Simulation summary

| compound | symmetry | case | functional | valence band maximum below the vacuum level [eV] |
|---|---|---|---|---|
| SrGa2As2 | P2/m | (210) surface | r2SCAN+rVV10 | 3.74 |
| Sr2Ca4N3Cl3 | P-3m1 | (10-14) slab | r2SCAN | 3.27 |
| Al2SeO6 | P42/mnm | (100) slab | r2SCAN | 8.30 |
| TlHP2O7 | P21/c | (11-1) surface | r2SCAN+rVV10 | 7.82 |
| CeNBr | P4/nmm | (001) slab | r2SCAN+rVV10 | 6.63 |
| manganese vanadium oxide Mn2VO5 | Pnma | (010) slab | r2SCAN+rVV10 | 5.51 |
| bismuth aluminum selenide BiAl2Se4 | P4/nnc | (100) slab | r2SCAN | 6.24 |
| SrTiSi3O9 | P-6c2 | (11-20) slab | r2SCAN | 7.34 |
| CuSbS3 | P21/c | (100) slab | r2SCAN | 4.80 |
| K2TeS3 (potassium trithiotellurite) | P21/c | (011) slab | r2SCAN+rVV10 | 5.46 |
| magnesium gallium tin nitride MgGa2SnN4 | Pmn21 | (110) slab | r2SCAN+rVV10 | 5.46 |
| CsK2ScV2O8 | P-3m1 | (0001) slab | r2SCAN | 5.86 |